Simulation summary

1. reconstructed clean m-HfO2(001) surface, subsequently with O exchanged for 2 Cl (2.8 per nm²), recoil ejection of Cl from the surface, 1.06 nm² slab at 0 K, Cl launched at 7.568 eV along the outward normal from 2.26 Å below the top atom, 3 bonds to substrate Hf, single run: r²SCAN molecular dynamics magnetic moment from the spin density inside the Cl's atomic spheres at a simulation time of 8.37 fs 0.00 μ_B, magnetic moment from the spin density inside the Cl's atomic spheres at a simulation time of 17.2 fs 0.00 μ_B, magnetic moment from the spin density inside the Cl's atomic spheres at a simulation time of 25.15 fs 0.00 μ_B, magnetic moment from the spin density inside the Cl's atomic spheres at a simulation time of 35.73 fs 0.00 μ_B, magnetic moment from the spin density inside the Cl's atomic spheres at a simulation time of 47.66 fs 0.00 μ_B, magnetic moment from the spin density inside the Cl's atomic spheres at a simulation time of 58.66 fs 0.00 μ_B